## RbLaSe4 (P4/nbm), (110) surface
r2SCAN+rVV10 results
remark: may be polar
surface formation energy: 0.82 J/m2

## HgZn2Te3 (Cc), C interstitial
the study of a defect in DD-RSH-CAM (with r2SCAN+rVV10's lattice and size correction) results
depth of the defect donor level below the conduction band edge (DD-RSH-CAM functional): 1.33 eV
defect acceptor level above the VBM (DD-RSH-CAM): 1.19 eV
depth of the deepest CTL from the closest band edge (DD-RSH-CAM functional): 0.62 eV

## Ni2NbBO6 (Pnma)
r2SCAN+U results
E_form: -2.25 eV atom⁻¹

## NpGa4 (Imma)
r2SCAN results
bulk modulus: 78 GPa

## zinc-blende beryllium selenide (F-43m)
r2SCAN results
ρ: 4.23 g/cm^3
energy relative to competing phases: -939 meV per atom
cohesive energy (E_coh): 4.11 eV atom⁻¹
lab value: density = 4.32 g/cm³ (zincblende, calculated (X-ray) density), cohesive energy = 725 kJ/mol (heats of formation)

## Hf2Ti2N3 (C2/m)
r2SCAN+rVV10 results
bulk modulus: 236 GPa

## Pr7Ni3 (P63mc)
r2SCAN results
remark: 4f moments left out
net spin moment: 0.00 μB/atom

## SrIr (R-3m), (0001) surface
r2SCAN results
adsorption energy E_ads of H at the r2SCAN level: -0.562 eV
*CO adsorption energy ΔE from r2SCAN: -0.86 eV
r2SCAN adsorption energy of H relative to that of CO: 0.30 eV

## TlBiO3 (R3c)
r2SCAN for the defects, against the other code's G0W0 band edges results
Fermi-level limit for hole doping measured upward from the one-shot GW valence band top: 1.25 eV
n-type doping limit below the G0W0 CBM: 0.59 eV

## elpasolite Cs2NaScF6 (Fm-3m)
r2SCAN+rVV10 results
bulk modulus: 45 GPa

## wurtzite-stannite Ag2HgGeS4(120)
r2SCAN results
surface formation energy: 0.20 J/m2

## AgInS2 (Pna21), (210) surface
r2SCAN+rVV10 results
remark: perhaps lowered by a distortion
surface formation energy: 0.58 J/m2

## Sc5In2Pb2 (Cmce)
r2SCAN results
Wulff-averaged surface energy: 1.08 J/m2
area fraction of the dominant facet family in the Wulff shape: 25 %
flatness of the Wulff polyhedron: 1.06
particle elongation (Gibbs–Wulff construction): 1.03
sphericity of the Wulff shape: 0.96
formation energy ΔE_f for a 5 nm crystallite: -0.318 eV atom⁻¹

## lithium lead triiodide (LiPbI3) (R-3), (11-23) facet
r2SCAN results
surface formation energy: 0.09 J/m2

## ScAl3N4 (Cm)
r2SCAN results
optical dielectric constant calculated with r2SCAN: 4.81

## Ti2GeO6 (P-31m), (10-12) surface
r2SCAN+U+rVV10 results
surface formation energy: 0.78 J/m2